| Formula | Symmetry | System | Method | Remark | Result |
|---|---|---|---|---|---|
| Ta2N | P-31m, No. 162 | neutral Ta vacancy (VTa), element-rich limits at μ_i = μ_i(pure element) or where a vacancy formation energy reaches zero, other compounds neglected | r2SCAN meta-GGA | not checked against measurements | energy of formation at Ta-rich chemical potentials 2.55 eV; energy of formation at N-rich chemical potentials 1.00 eV |
| O-site F dopant in a-InGaZnO4 | - | relative to half a molecule each of F2 and O2, electron chemical potential at the CBM, O site with original nearest neighbours Ga at 1.85, 1.86 Å and Zn at 2.11 Å | HSE06 hybrid DFT | a learned potential made the glass; not checked against measurements; one site in one model | formation energy of the defect in the +1 charge state -1.08 eV |
| V_O near the interface of Al2O3 with cation-terminated In0.5Ga0.5As(001) | - | 0.8 Å into the amorphous Al2O3 from interface 2, the lower cation-terminated (001) face of In0.5Ga0.5As against Al2O3, at a site bonded to 1 Al + 1 Ga + 1 In, Fermi level at the VBM of In0.5Ga0.5As, against O2 molecules | HSE06 hybrid DFT | one site in one model; includes a wider rearrangement of the stack; a lower structure may be missing; not checked against measurements | formation energy, charge state +2 4.14 eV |
| an O vacancy near the interface of amorphous Al2O3 on bixbyite In2O3(001) | - | 0.0 Å into the bixbyite In2O3 from interface 1, at a site bonded to 1 Al + 2 In, Fermi level at the VBM of bixbyite In2O3, against O2 molecules | HSE06 hybrid DFT | one site in one model; not converged with the cell's size; not checked against measurements | formation energy, charge state +2 -0.35 eV; formation energy, charge state 0 4.24 eV |
| N_O defect in a-In-Ga-Zn-O with a cation ratio of In:Ga:Zn = 4:1:1 | - | O site, originally CN = 3 with r(O–In) = 2.11, 2.11, 2.11 Å, E_C − E_F = 0, w.r.t. ½N2 and ½O2 | DD-PBE0 | a learned potential made the glass; not checked against measurements, and a related check on crystals missed; one site in one model; may include the glass's own relaxation | formation energy of the defect in the +1 charge state 6.22 eV; formation energy of the defect in the -1 charge state 3.78 eV |
| CH3NCH adsorbed on Si/Ti-terminated Ti5Si3(0001) | - | - | optB88-vdW//rev-vdW-DF2 | the same calculation in rev-vdW-DF2 missed its lab check; the program warned about an electronic state | E_form (ref. CH4(g), NH3(g), H2(g)) 0.06 eV |
| cyclo[CH2CH2CH2CH2CH2CH] adsorbed on Si-terminated tetragonal MoSi2(112) | - | - | RPBE//rev-vdW-DF2 | the same calculation in rev-vdW-DF2 missed its lab check | E_f (vs. CH4(g), H2(g)) 4.92 eV |
| F on O's site in amorphous In-Ga-Zn oxide (In:Ga:Zn = 2:2:1) | - | at an O site originally bonded to Zn at 1.98 Å, Zn at 1.99 Å, In at 2.13 Å, In at 2.33 Å, Fermi level at the conduction band minimum, against ½F2 and ½O2 | HISS | a learned potential made the glass; not checked against measurements; one site in one model | formation energy of the defect in the +1 charge state -0.67 eV; formation energy of the defect in the -1 charge state -0.48 eV |
| CH3CCH3 adsorbed on C54-TiSi2(111) with Si termination | - | - | optB88-vdW//rev-vdW-DF2 | the same calculation in rev-vdW-DF2 missed its lab check | E_f (vs. CH4(g), H2(g)) 2.26 eV |
| Rh(211) with adsorbed CHCHCHCCCHO | - | - | rev-vdW-DF2 | this method missed its lab check | E_form (ref. CH4(g), H2O(g), H2(g)) 5.91 eV |
| interstitial O in non-crystalline In-Zn oxide of metal ratio In:Zn = 5:1 | - | averaged across sites, E_F at the CBM, relative to half the O2 energy | HSE06 hybrid DFT | a learned potential made the glass; not checked against measurements, and a related check on crystals missed | formation energy of the defect in the 0 charge state 0.67 eV; formation energy of the defect in the -2 charge state -0.17 eV |
| atomic Si adsorbed on Si-terminated NbSi2(10-12) | - | - | rev-vdW-DF2 | this method missed its lab check | E_f (vs. SiH4(g), H2(g)) -0.33 eV |